orthorhombic Ba2CdAs2 in Ibam was studied in r2SCAN, where its D_calc equals 5.42 g/cm³, its formation energy ΔEcp relative to the most competing phases equals 37 meV per atom and its E_coh per atom equals 3.30 eV atom⁻¹.
Within r2SCAN, rhombohedral TiNbC2 in R-3m is found to have a D_calc of 6.38 g/cm³, a formation energy ΔEcp relative to the most competing phases of 25 meV per atom, an E_coh per atom of 7.41 eV atom⁻¹ and an electronic density of states at the Fermi level N(EF) of 0.29 per eV per atom.
In experiments on Ag2ZnSnS4 (pirquitasite, I-4), the density is 4.822 g/cm³ (calculated from X-ray cell, X-ray diffraction). Within r2SCAN, stannite-type Ag2ZnSnS4 is found to have a D_calc of 4.78 g/cm³, a formation energy ΔEcp relative to the most competing phases of 20 meV per atom and an E_coh per atom of 3.25 eV atom⁻¹.
orthorhombic YCu5Sn in Pnma was studied in r2SCAN, where its D_calc equals 8.20 g/cm³, its formation energy ΔEcp relative to the most competing phases equals 26 meV per atom, its E_coh per atom equals 4.10 eV atom⁻¹ and its electronic density of states at the Fermi level N(EF) equals 0.20 per eV per atom.
cubic SnGe26Te27 in Fm-3m was studied in HSEsol, where its D_calc equals 6.49 g/cm³ and its formation energy ΔEcp relative to the most competing phases equals 31 meV per atom.
Within r2SCAN+U, triclinic BiNiO(AsO4) in P-1 is found to have a D_calc of 6.71 g/cm³ and a formation energy ΔEcp relative to the most competing phases of -12 meV per atom.
Within r2SCAN, monoclinic Sr3Cu2Ga3 in C2/m is found to have a D_calc of 4.94 g/cm³, a formation energy ΔEcp relative to the most competing phases of 59 meV per atom, an E_coh per atom of 3.04 eV atom⁻¹ and an electronic density of states at the Fermi level N(EF) of 0.49 per eV per atom.
In experiments on PdSe2 (distorted pyrite-type orthorhombic, Pbca), the density is 6.77 g/cm³. Within r2SCAN, PdSe2 in C2/c is found to have a D_calc of 6.96 g/cm³, a formation energy ΔEcp relative to the most competing phases of -36 meV per atom and an E_coh per atom of 3.37 eV atom⁻¹.
rhombohedral Bi2MgTe4 in R-3m was studied in r2SCAN+rVV10, where its D_calc equals 6.94 g/cm³, its formation energy ΔEcp relative to the most competing phases equals 9 meV per atom and its E_coh per atom equals 2.89 eV atom⁻¹.
Within r2SCAN, Zr8O3N2 in C2/m is found to have a D_calc of 6.93 g/cm³, a formation energy ΔEcp relative to the most competing phases of 56 meV per atom, an E_coh per atom of 6.83 eV atom⁻¹ and an electronic density of states at the Fermi level N(EF) of 0.30 per eV per atom.
Measurements on Lu2Si2O7 (thortveitite type, monoclinic, C2/m) find a density of 6.23 g/cm³. tetragonal Lu2Si2O7 in P4_32_12 was studied in r2SCAN, where its D_calc equals 6.70 g/cm³, its formation energy ΔEcp relative to the most competing phases equals 9 meV per atom and its E_coh per atom equals 6.92 eV atom⁻¹.
tetragonal VAu4 in I4/m was studied in r2SCAN, where its D_calc equals 16.38 g/cm³, its formation energy ΔEcp relative to the most competing phases equals 17 meV per atom and its E_coh per atom equals 3.76 eV atom⁻¹.
Within r2SCAN+rVV10, rhombohedral Bi4Te5S in R-3m is found to have a D_calc of 7.48 g/cm³, a formation energy ΔEcp relative to the most competing phases of 1 meV per atom and an E_coh per atom of 2.88 eV atom⁻¹.
NaBa2Cu3S5 in C2/m was studied in r2SCAN, where its D_calc equals 4.59 g/cm³, its formation energy ΔEcp relative to the most competing phases equals 34 meV per atom and its E_coh per atom equals 4.07 eV atom⁻¹.
trigonal Sc2NbN3 in P-3m1 was studied in r2SCAN, where its D_calc equals 5.64 g/cm³, its formation energy ΔEcp relative to the most competing phases equals 81 meV per atom, its E_coh per atom equals 6.70 eV atom⁻¹ and its electronic density of states at the Fermi level N(EF) equals 0.21 per eV per atom.
tetragonal BaCu2O2 in I4_1/amd was studied in PBEsol, where its D_calc equals 6.14 g/cm³ and its formation energy ΔEcp relative to the most competing phases equals 4 meV per atom.